Calculated properties

Formula, Case, Method, Remark, Result
"bromine-modified monoclinic HfO2(-111) (formerly bare, O substituted by 2 Br, 3.1 per nm²)", "recoil ejection of Hf from the surface, θ = 0° kick along the outward normal to Hf, 18.24 eV, anchored by 5 Hf-O and 2 Hf-Br bonds, 2.43 Å below the highest atom, 1.31 nm² cell, 0 K, single trajectory", r2SCAN molecular dynamics, "may be off, as the trajectory didn't conserve energy well", gain in potential energy (at 172.72 fs) 11.66 eV; gain in potential energy (at 271.72 fs) 13.08 eV; gain in potential energy (at 316.24 fs) 13.29 eV; gain in potential energy (at 365.6 fs) 13.26 eV
Si(100)-(2×1) with Cl-saturated dimers (1 Cl on each dimer Si), "one impact of a neutral 25 eV Xe atom, perpendicular incidence, path 1.91 Å from one Si lying 1.2 Å below the top and 0.14 Å from a second Si lying 2.5 Å below the top, slab temperature 0 K, depths referenced to the highest host atom, positive downward", r2SCAN molecular dynamics, "one trajectory, not a mean", gain in potential energy (at 1.3 fs) -0.04 eV; gain in potential energy (at 11.6 fs) 0.03 eV; gain in potential energy (at 22.3 fs) 0.46 eV; gain in potential energy (at 33.2 fs) 1.59 eV; gain in potential energy (at 44.5 fs) 2.83 eV; gain in potential energy (at 56.1 fs) 2.59 eV
"initially bare Al(110), then modified (added F: 1.1 per nm²)", "recoil ejection of AlF from the surface, kick along the outward normal to the group AlF as a whole, which has 7 Al-Al bonds to the surface and whose Al lies 1.68 Å below the highest atom, 0.90 nm² cell at 0 K, one trajectory after a recoil of 2.492 eV", r2SCAN molecular dynamics, -, gain in potential energy (at 16.52 fs) 0.35 eV; gain in potential energy (at 35.39 fs) 0.95 eV; gain in potential energy (at 58.28 fs) 1.50 eV; gain in potential energy (at 84.43 fs) 1.84 eV; gain in potential energy (at 120.39 fs) 2.12 eV
"α-Al2O3(0001) slab with O exchanged for 2 Cl at a density of 2.9 per nm², starting from the clean surface", "recoil ejection of Cl from the surface, single recoil event of 7.816 eV, Cl knocked outward at 0° to the surface normal, starting 0.24 Å below the highest atom, 2 Cl-Al bonds to the substrate, 1.37 nm² supercell at 0 K", r2SCAN molecular dynamics, the fragment may still share charge with the slab where its flight was stopped, gain in potential energy (at 8.36 fs) 1.00 eV; gain in potential energy (at 17.72 fs) 2.50 eV; gain in potential energy (at 26.6 fs) 3.56 eV; gain in potential energy (at 38.8 fs) 4.48 eV; gain in potential energy (at 52.81 fs) 5.01 eV; gain in potential energy (at 65.7 fs) 5.40 eV
clean Cu(100) surface after addition of 1.0 Cl/nm², "recoil ejection of CuCl from the surface, outward normal recoil on the CuCl moiety as a whole, bridging ligands shared with neighbours included, surface coordination 8 Cu-Cu/3 Cl-Cu, Cu 1.67 Å down from the highest atom, 1.01 nm² surface cell, 0 K, 5.193 eV, one trajectory", r2SCAN molecular dynamics, -, gain in potential energy (at 16.71 fs) 0.62 eV; gain in potential energy (at 34.89 fs) 1.51 eV; gain in potential energy (at 54.19 fs) 2.14 eV; gain in potential energy (at 80.81 fs) 3.14 eV; gain in potential energy (at 107.09 fs) 3.61 eV; gain in potential energy (at 142.27 fs) 3.99 eV
bare TiN(100) slab, "one impact of a neutral 25 eV Ar atom, normally incident on a substrate at 0 K, aimed 0.1 Å off the center of the widest hollow among the outermost atoms, along a line 1.40 and 1.58 Å from two top-layer nitrogen atoms, depths from the outermost substrate atom, negative on the vacuum side", r2SCAN molecular dynamics, "one trajectory, not a mean", gain in potential energy (at 204.4 fs) 8.15 eV; gain in potential energy (at 246.3 fs) 7.65 eV